DFT results

r2SCAN gives intermetallic YMgGa (#189) a shortest Mg–Ga bond length of 2.81 Å and a shortest Y–Ga bond length of 3.10 Å.
r²SCAN+U+rVV10 gives K3Na8Fe(NO3)2(SO4)6·6H2O (R-3) a shortest H–O bond length of 0.98 Å, a shortest N–O bond length of 1.25 Å, a shortest S–O bond length of 1.47 Å, a shortest Fe–O bond length of 2.00 Å, a shortest Na–O bond length of 2.30 Å and a shortest K–O bond length of 2.79 Å.
r2SCAN predicts that Sc6Mg5Bi (Cmmm) has a shortest Sc–Mg bond length of 3.03 Å and a shortest Sc–Bi bond length of 3.12 Å.
r²SCAN+rVV10 gives CH3O4PZn (#148) a shortest H–O bond length of 0.99 Å, a shortest H–C bond length of 1.09 Å, a shortest P–O bond length of 1.51 Å and a shortest Zn–O bond length of 2.00 Å.
r²SCAN+rVV10 predicts that KLa2S3 (P63/mmc) has a shortest La–S bond length of 2.88 Å and a shortest K–S bond length of 3.21 Å.
r2SCAN gives Zr2Ni3Ir3 (Pmmm) a shortest Ni–Ir bond length of 2.70 Å, a smallest nickel–nickel separation d_min of 2.70 Å and a shortest Zr–Ir bond length of 2.70 Å.
r2SCAN predicts that Be (P63/mmc) has a smallest beryllium–beryllium separation d_min of 2.21 Å.
r²SCAN+rVV10 predicts that RbNdSeS (R3m) has a shortest Nd–S bond length of 2.87 Å, a shortest Nd–Se bond length of 2.97 Å and a shortest Rb–S bond length of 3.36 Å.
r2SCAN predicts that NbVCu2Ge4 (P4mm) has a shortest Cu–Ge bond length of 2.45 Å, a smallest germanium–germanium separation d_min of 2.57 Å, a shortest V–Ge bond length of 2.65 Å and a shortest Nb–Ge bond length of 2.70 Å.
r2SCAN gives intermetallic SrIn4Ga (#63) a shortest In–Ga bond length of 2.91 Å, a smallest indium–indium separation d_min of 3.14 Å and a shortest Sr–In bond length of 3.42 Å.
r²SCAN+rVV10 gives SrTeSe2 (#6) a shortest Te–Se bond length of 2.61 Å and a shortest Sr–Se bond length of 3.10 Å.
r2SCAN predicts that Ca6Al2Sb (Immm) has a smallest aluminum–aluminum separation d_min of 2.56 Å, a shortest Ca–Al bond length of 3.14 Å and a shortest Ca–Sb bond length of 3.27 Å.